Calculated properties

PBEsol predicts that TiTa2Si2 [P4/mbm] has a formation energy of -0.74 eV/atom. PET-MAD-S 1.6 (machine-learned potential) predicts that BaZnSi2N4 [I-4] has a formation energy of -0.87 eV/atom. r2SCAN+D3(BJ)-ATM predicts that Zr2HfN [P63/mmc] has a formation energy of -1.00 eV/atom. r2SCAN predicts that InAg4Sn [C2/m] has a formation energy of 0.02 eV/atom. MS-PBEl predicts that Hf2Nb2VN5 [P3m1] has a formation energy of -1.11 eV/atom. HSE06 predicts that Si3As4 [P63/m] has a formation energy of 0.18 eV/atom. PBEsol predicts that Hf2ZrCu [P4/mmm] has a formation energy of -0.09 eV/atom. PBEsol predicts that ZrNbN2 [Pmmn] has a formation energy of -1.55 eV/atom.